First-principles data

compound; space group; system; method; remark; 300 K lattice thermal conductivity with phonon MFPs boundary-limited to 20 nm [W/m·K]; 300 K lattice thermal conductivity with phonon MFPs boundary-limited to 100 nm [W/m·K]; 300 K lattice thermal conductivity with phonon MFPs boundary-limited to 1000 nm [W/m·K]
bixbyite In2O3; Ia-3; Na on In's site, C2-symmetric In site, neutral, 1e20 defects/cm³; PBEsol (partly with r2SCAN force constants) + T-matrix and Boltzmann transport; the same calculation in r2SCAN missed its lab check; 3.12; 4.90; 7.98